First-principles data

formula & case & theory & remark & N-H bond length, charge state 0 [Å] & harmonic wavenumber of the N-H stretching vibration for charge state 0 [cm⁻¹] & anharmonic N-H stretch wavenumber, charge state 0 [cm⁻¹] & harmonic ν̃(N–D) for defect charge 0 [cm⁻¹] & N-D stretch frequency including anharmonicity, defect charge 0 [cm⁻¹] \\
\hline
Ga vacancy with added 3 H near the interface of pseudomorphic Al0.25Ga0.75N on GaN(0001) & 4.2 Å into the Al0.25Ga0.75N from interface 1, the Ga face, (0001), of GaN against Al0.25Ga0.75N & r²SCAN & one site in one model; this method missed its lab check & 1.022 & 3385 & 3210 & 2473 & 2380 \\
an N dangling bond (backed by two Si) with added H near the interface of Si3N4 on the polar faces of Al0.25Ga0.75N & 5.3 Å into the amorphous Si3N4 from interface 1, the metal face, (0001), of Al0.25Ga0.75N against Si3N4 & r²SCAN & one site in one model; this method missed its lab check & 1.024 & 3308 & 3098 & 2417 & 2306 \\